Compound & Space group & Case & Method & Remark & Formation energy [eV] \\
\hline
Hf3Ru2Ir & #123 & neutral Ru vacancy (V_Ru), 24-site supercell, all Δμ = 0 relative to the elemental phases & r2SCAN-L & doubtful: it includes the strain energy of another functional's geometry & 2.06 \\
WPt5 & #155 & neutral Pt antisite on the W site (Pt_W), 24-atom cell, Pt-rich growth conditions & PBEsol & - & -0.10 \\
La5CoSn & #123 & neutral Sn vacancy (V_Sn), 28-site supercell, all Δμ = 0 relative to the elemental phases & BEEF-vdW & doubtful: it includes the strain energy of another functional's geometry & 3.50 \\
VSe2H & - & neutral vanadium vacancy (Vac_V) in a sheet, 48-site supercell, all Δμ = 0 relative to the elemental phases & r2SCAN & - & 6.98 \\
Ba2PdCuP2 & #187 & neutral Ba vacancy (V_Ba), 24-site supercell, all Δμ = 0 relative to the elemental phases & N12 & doubtful: it includes the strain energy of another functional's geometry & 3.74 \\
Ba3Pt7Pd2 & #12 & neutral native Ba interstitial (Ba_i), 36-site supercell, all Δμ = 0 relative to the elemental phases & HSE06 & doubtful: it includes the strain energy of another functional's geometry & 3.12 \\
HfCoAl5 & #123 & neutral Al antisite on the Hf site (Al_Hf), 28-site supercell, all Δμ = 0 relative to the elemental phases & PET-OMat-S (machine-learned potential) & - & 2.11 \\
Hf4IrZn3 & #47 & neutral Hf vacancy (V_Hf) (next to 6 Hf, 2 Ir and 6 Zn), 32-site supercell, all Δμ = 0 relative to the elemental phases & MS-B86bl & doubtful: it includes the strain energy of another functional's geometry & 1.62 \\
Ti2Co2Ni2GaAl & P-4m2 & neutral Co-on-Ti antisite (site 2 of 2), 32-atom cell, from the pure elements & PET-OMat-S (machine-learned potential) & - & 1.58 \\
TiSiC2 & P-4m2 & neutral Ti-on-Si antisite, 32-atom cell, from the pure elements & WC & doubtful: it includes the strain energy of another functional's geometry & 0.36 \\
HfRh2Ga & #123 & neutral Hf vacancy (V_Hf), 32-site supercell, all Δμ = 0 relative to the elemental phases & PET-OMat-S (machine-learned potential) & - & 1.86 \\
Ir3Zn & #187 & neutral Ir vacancy (V_Ir) (next to 9 Ir and 3 Zn), 36-atom cell, Ir-rich growth conditions & PBEsol & - & 1.78 \\
Pb8S4SeTe3 & P-1 & neutral Se-on-Pb antisite (site 1 of 4), 32-atom cell, from the pure elements & AM05 & doubtful: it includes the strain energy of another functional's geometry & 2.20 \\
CuO & #87 & neutral Cu vacancy (V_Cu), 32-atom cell, O-rich growth conditions & r2SCAN+D3(BJ) & - & -0.08 \\
MgGaSnN3 & Cc & neutral Sn vacancy, 36-atom cell, from the pure elements & r2SCAN+rVV10 & doubtful: it includes the strain energy of another functional's geometry & 7.72 \\
Hf6InN & #148 & neutral N vacancy (V_N), 32-site supercell, all Δμ = 0 relative to the elemental phases & PBEsol & - & 3.85 \\